Computed values

Calculations on ZrPtRuZn [F-43m] with HSE06 yield a density of states within about 0.2 eV of the Fermi level of 0.070 states/eV per atom, a shear modulus (Hill average) of 89.76 GPa, a Young's modulus (Hill average) of 234.0 GPa, a Poisson's ratio (Hill average) of 0.303, a longitudinal speed of sound in a polycrystal of 5.149 km/s and a transverse speed of sound in a polycrystal of 2.736 km/s.
Calculations on AuSrBaGe [R3m] with HISS yield a density of states within about 0.2 eV of the Fermi level of 0.591 states/eV per atom and a mean Fermi velocity of 3.507 10⁵ m/s.
Calculations on NiCo2Ge2 [R3m] (uniaxial strain ε = +0.8% along [11-20]) with HSE06 yield a density of states within about 0.2 eV of the Fermi level of 0.339 states/eV per atom, an energy relative to the unstrained cell of 0.436 meV/atom and a uniaxial stress, positive in tension of 1.477 GPa.
With SCAN, we obtain for SnZnPb2Te4 [R-3m] (in the Pb2CdSnTe4 lattice) a density of states within about 0.2 eV of the Fermi level of 0.039 states/eV per atom.
With HSE12, we obtain for AlInY4 [P-6m2] (in the Sc4InAl lattice) a density of states within about 0.2 eV of the Fermi level of 0.846 states/eV per atom.
Calculations on GaCuHf2 [Fm-3m] with r2SCAN yield a density of states within about 0.2 eV of the Fermi level of 0.298 states/eV per atom, a Drude plasma energy (mean over directions) of 2.354 eV and a resistivity times mean free path, ρλ (mean over directions) of 34.30 10⁻¹⁶ Ω m².
Calculations on GaTi4Ge [P4/mmm] with SCAN+rVV10 yield a density of states within about 0.2 eV of the Fermi level of 0.486 states/eV per atom.
Calculations on W2Ru3Ag3 [Amm2] with optB86b-vdW yield a density of states within about 0.2 eV of the Fermi level of 0.621 states/eV per atom.
Calculations on Cd3N2 [P-3m1] (on the lattice of Ca3N2) with LDA+SOC yield a density of states within about 0.2 eV of the Fermi level of 0.111 states/eV per atom.
With rSCAN, we obtain for C40 TiSi2 a density of states within about 0.2 eV of the Fermi level of 0.387 states/eV per atom.
Calculations on AuRb2Br3Cl [Amm2] with LDA yield a density of states within about 0.2 eV of the Fermi level of 0.455 states/eV per atom.
Calculations on AuPt2Hf [I4/mmm] with r2SCAN+D3(BJ)-ATM yield a density of states within about 0.2 eV of the Fermi level of 0.275 states/eV per atom and a mean Fermi velocity of 7.154 10⁵ m/s.
With r2SCAN, we obtain for IrCoTa2Zr2Si4 [C222] a density of states within about 0.2 eV of the Fermi level of 0.740 states/eV per atom, a spin polarisation near the Fermi level of 2.62 % and a largest spin moment on one atom of 1.435 μB.
Calculations on Au2NiIn [I-4m2] (on the lattice of Au2AgIn) with r2SCAN yield a density of states within about 0.2 eV of the Fermi level of 0.460 states/eV per atom, a mean Fermi velocity of 6.910 10⁵ m/s, a largest spin moment on one atom of 0.000 μB, a Drude plasma energy (mean over directions) of 5.922 eV, a Drude plasma energy (in the basal plane) of 5.241 eV and a Drude plasma energy (along c) of 7.092 eV.
Calculations on Ta3Ru [P4/mmm] with PBEsol yield a density of states within about 0.2 eV of the Fermi level of 0.440 states/eV per atom and a mean Fermi velocity of 5.533 10⁵ m/s.
When unstrained GaMnCo2 (L21, Fm-3m) is measured, the ordered moment is 3 μB (for Mn). Calculations on Heusler GaMnCo2 [Fm-3m] (uniaxial strain ε = -0.8% along [110]) with r2SCAN yield a density of states within about 0.2 eV of the Fermi level of 0.659 states/eV per atom, a mean Fermi velocity of 2.281 10⁵ m/s, a spin polarisation near the Fermi level of 17.82 %, a largest spin moment on one atom of 2.993 μB, an energy relative to the unstrained cell of 0.587 meV/atom and a uniaxial stress, positive in tension of -2.189 GPa.
With LDA, we obtain for Cu3Ni4Ge2 [P-3m1] a density of states within about 0.2 eV of the Fermi level of 0.567 states/eV per atom.
Calculations on Ga2Pt3Sr [P6/mmm] with HSEsol+SOC yield a density of states within about 0.2 eV of the Fermi level of 0.213 states/eV per atom.
With rev-vdW-DF2, we obtain for Sr2CuO3 [Immm] a density of states within about 0.2 eV of the Fermi level of 0.123 states/eV per atom.
As measured, Cu (Fm-3m) has a shear modulus of 45.5 GPa (polycrystal, 291 K, worked, oscillation method). As measured, Cu (fcc, Fm-3m) has a Young's modulus of 130 GPa. Calculations on hcp Cu [P63/mmc] with r2SCAN yield a density of states within about 0.2 eV of the Fermi level of 0.308 states/eV per atom, a mean Fermi velocity of 10.48 10⁵ m/s, a shear modulus (Hill average) of 56.62 GPa, a Young's modulus (Hill average) of 152.1 GPa, an elastic constant C12 of 137.9 GPa and an elastic constant C13 of 100.0 GPa.
Calculations on Co3Pt2 [R-3m] with PBEsol+SOC yield a density of states within about 0.2 eV of the Fermi level of 1.015 states/eV per atom, a largest spin moment on one atom of 1.827 μB and a largest orbital moment on one atom, in size of 0.091 μB.
Calculations on CuIr3Sr2 [R-3m] with PBEsol yield a density of states within about 0.2 eV of the Fermi level of 1.009 states/eV per atom, a shear modulus (Hill average) of 45.63 GPa, a Young's modulus (Hill average) of 123.3 GPa, an elastic constant C11 of 220.3 GPa, an elastic constant C12 of 151.2 GPa and an elastic constant C13 of 79.52 GPa.
Calculations on CdNb2Cl6 [C2/m] with r2SCAN+D3(BJ)+SOC yield a density of states within about 0.2 eV of the Fermi level of 0.305 states/eV per atom.
With r2SCAN, we obtain for ZnNbCu4 [F-43m] (on the lattice of MgNbCu4) a density of states within about 0.2 eV of the Fermi level of 0.799 states/eV per atom.
Calculations on NbTi3CN3 [R3m] with HSEsol yield a density of states within about 0.2 eV of the Fermi level of 0.283 states/eV per atom.
In experiments on TiAl (P4/mmm), the Young's modulus is 175 GPa (alloy with 0.5% Cr). In experiments on TiAl (γ, P4/mmm), the shear modulus is 75.7 GPa (298 K). Calculations on TiAl [P63/mmc] with r2SCAN yield a density of states within about 0.2 eV of the Fermi level of 1.026 states/eV per atom, a mean Fermi velocity of 3.369 10⁵ m/s, a shear modulus (Hill average) of 52.12 GPa, a Young's modulus (Hill average) of 135.6 GPa, an elastic constant C11 of 148.8 GPa and an elastic constant C12 of 94.95 GPa.
Calculations on Co2RuScC [P4/mmm] with PBEsol+SOC yield a density of states within about 0.2 eV of the Fermi level of 0.429 states/eV per atom, a largest spin moment on one atom of 0.532 μB and a largest orbital moment on one atom, in size of 0.008 μB.
With SCAN, we obtain for ReMo2W [P4/mmm] (remark: doubtful) a density of states within about 0.2 eV of the Fermi level of 0.835 states/eV per atom and a mean Fermi velocity of 4.623 10⁵ m/s.
Calculations on Al2Pt2Ba [I4/mmm] with r2SCAN+SOC yield a density of states within about 0.2 eV of the Fermi level of 0.431 states/eV per atom.
With r2SCAN+SOC, we obtain for PdPt2Sb2 [R-3m] (+2% uniaxial strain along [1-100]) a density of states within about 0.2 eV of the Fermi level of 0.367 states/eV per atom.
Calculations on ZnCuCoZr [F-43m] with r2SCAN yield a density of states within about 0.2 eV of the Fermi level of 0.417 states/eV per atom, a mean Fermi velocity of 4.075 10⁵ m/s, a spin polarisation near the Fermi level of 16.33 % and a largest spin moment on one atom of 1.647 μB.
Calculations on MgHfPtZn [F-43m] (at 15 GPa) with HSE06 yield a density of states within about 0.2 eV of the Fermi level of 0.318 states/eV per atom and a mean Fermi velocity of 4.801 10⁵ m/s.